Simulation summary

With r²SCAN, we obtain for Y₅In₂O₂ (space group Imma, No. 74) a net magnetization of 0.00 μB/atom.
With r²SCAN, we obtain for LaAg₈Zn₄ (space group I4/mmm, No. 139) a crystallographic density Dx of 9.10 g/cm^3, a signed distance to the hull of all other phases (positive above) of -5 meV/atom, a cohesive energy per atom of 2.68 eV/atom and a N(EF) of 0.36 per eV per atom.
With r²SCAN, we obtain for FeCoPt₂(111) surface (space group P4/mmm, No. 123) a γ_surf of 1.96 J m⁻².
Calculations on LiBe₄V₃N₈ (space group P-4, No. 81) with r²SCAN yield an average volume per atom of 9.1 Å^3/atom.
With r²SCAN, we obtain for W₅Si₃ (space group I4/mcm, No. 140) a net magnetization of 0.00 μB/atom.
With r2SCAN+rVV10, we obtain for Pb₃Bi₂Te₆ (space group Fddd, No. 70) a net magnetization of 0.00 μB/atom.
With r²SCAN, we obtain for RhGeTe (space group Pbca, No. 61) an average volume per atom of 19.9 Å^3/atom.
With r²SCAN, we obtain for CaWON₂ (space group Pna2₁, No. 33) a crystallographic density Dx of 7.31 g/cm^3, a signed distance to the hull of all other phases (positive above) of -18 meV/atom and a cohesive energy per atom of 6.08 eV/atom.
With TASK, we obtain for zinc-blende Sn₀.₅Si₀.₅ a calculated Eg^dir − Eg (TASK) of 0.36 eV.
Calculations on MnFe₈Rh₃(001) surface (space group Pmmm, No. 47) with r²SCAN yield a γ_surf of 2.22 J m⁻².
Calculations on PbBi2MgTi2O9 (space group P1) with MPB, on r2SCAN with the gap of HSE06 yield a smallest distance between the centers of two waveguides for 450 nm light of 589 nm.
With HSE, we obtain for Zn₂AsI (space group Pmmn, No. 59) a calculated E_gap of 1.58 eV.
With r²SCAN, we obtain for double perovskite Ba₂ScNbO₆ (space group Fm-3m, No. 225) a crystallographic density Dx of 6.04 g/cm^3, a signed distance to the hull of all other phases (positive above) of -88 meV/atom and a cohesive energy per atom of 6.58 eV/atom.
With HSE06 with spin-orbit coupling where it matters, over all directions, we obtain for Ba₃Si₄P₆ (space group P2₁/m, No. 11) an electron effective mass m* of 0.41 m_e.
With r²SCAN, we obtain for Cu2AlBTe4 (space group I-4) a bulk modulus of 64 GPa.
Calculations on Mg₂Ta₂V₂O₉ (space group P-3c1, No. 165) (temperature: 300) with Boltzmann equation in r2SCAN (remark: without scattering by spins) yield an average lattice thermal conductivity at 300 K (r2SCAN) of 9.1 W m⁻¹ K⁻¹, a lowest directional κL at 300 K (r2SCAN, phonon BTE) of 8.91 W m⁻¹ K⁻¹ and a ratio of maximum to minimum directional lattice thermal conductivity at 300 K from the Boltzmann transport equation with the r2SCAN functional of 1.02.
With Meep, on r2SCAN with the gap of G0W0@r2SCAN, we obtain for SrMg₂N₂ (space group P-3m1, No. 164) (gap: G0W0, wavelength: 193, period: 100, width: 30, height: 150) a wire-grid polarizer extinction ratio at 193 nm of 35.8 dB and a WGP transmission T (λ = 193 nm) of 28 %.
Calculations on MoBO3 (space group R-3c) (temperature: 300) with r2SCAN+U yield a four-phonon scattering fraction for heat-carrying modes at 300 K from the Boltzmann transport equation with r2SCAN+U of 3.1 % and a MFP above which phonons contribute half of κL at 300 K from the Boltzmann transport equation with r²SCAN+U of 94.5 nm.
With HSE, we obtain for ZnSi₇P₂ (space group P-4m2, No. 115) an average volume per atom of 19.7 Å^3/atom.
With r²SCAN, we obtain for GaAlGeSiAs₂ (space group P3m1, No. 156) a bulk modulus of 76 GPa.
Calculations on Fe₅AlSi₄(112) surface (space group P4/mmm, No. 123) (spin-unpolarized) with r²SCAN yield a γ_surf of 2.63 J m⁻².
With r2SCAN+U, we obtain for CaCu₂O₃ (space group Pmma, No. 51) a net magnetization of 0.00 μB/atom.
With r²SCAN, we obtain for Ag2HgSiTe4 (space group Pc) (temperature: 300) a largest eigenvalue of κ_lat (r2SCAN, phonon BTE, T = 300 K) of 0.47 W m⁻¹ K⁻¹, an average lattice thermal conductivity κL at 300 K without isotope scattering (Boltzmann transport equation, r2SCAN) of 0.47 W m⁻¹ K⁻¹, a four-phonon scattering fraction for heat-carrying modes at 300 K from the Boltzmann transport equation with r2SCAN of 29.2 %, a Λ at κ_cum/κL = 0.5 (r2SCAN phonon BTE, 300 K) of 57.5 nm, a lattice contribution to the thermal conductivity along a at 300 K (Boltzmann transport, r2SCAN functional) of 0.47 W m⁻¹ K⁻¹ and a r2SCAN lattice thermal conductivity κL in the b direction at 300 K from the phonon Boltzmann equation of 0.44 W m⁻¹ K⁻¹.
Calculations on Sr₂CdH₄F₂ (space group I4/mmm, No. 139) with r2SCAN, averaged at 300 K, over all directions yield a mean hole effective mass mh* of 0.69 m_e.
Calculations on Tl₃TmF₆ (space group P2₁/c, No. 14) with r2SCAN+rVV10 yield a crystallographic density Dx of 7.63 g/cm^3 and a signed distance to the hull of all other phases (positive above) of 55 meV/atom.
With r²SCAN, we obtain for La₂HfTiO₄N₂ (space group Pc, No. 7) a G of 95 GPa and an E of 241 GPa.
With r²SCAN, we obtain for AlCP₂N₃ (space group P2₁/m, No. 11) a net magnetization of 0.00 μB/atom.
Calculations on the (10-1) surface of ZnI2Cl (space group C2) with r²SCAN yield a γ_surf of 0.16 J m⁻².
With strained cells' stresses (r2SCAN+rVV10), we obtain for Sb₂TeSe₂ (space group R3m, No. 160) (temperature: 600, bands: hse06, carriers: electrons, doping: 19) a longitudinal modulus used as AMSET input of 62 GPa.
With a photodiode's simulation (drift-diffusion, with HSE06's gap and carriers and r2SCAN+rVV10's spectrum), we obtain for As₂TeSe₂ (space group C2/m, No. 12) a photodetector bandwidth of 6.65 GHz, an efficiency-bandwidth product of 5.98 GHz, a saturation current density J_sat of 2658.1 A/cm² and a photodiode quantum efficiency (QE) at 980 nm of 90 %.
Calculations on Lu₃AsSeS (space group Imm2, No. 44) with r²SCAN yield a net magnetization of 0.00 μB/atom.
With r²SCAN, we obtain for Ni₂Al₃Si(201) surface (space group P-4m2, No. 115) (spin-unpolarized) a γ_surf of 1.72 J m⁻².